Simulation summary

| crystal | symmetry | functional | net magnetic moment μ [μB/atom] |
|---|---|---|---|
| NbAlO4 | P2/c | DFT-r2SCAN | 0.00 |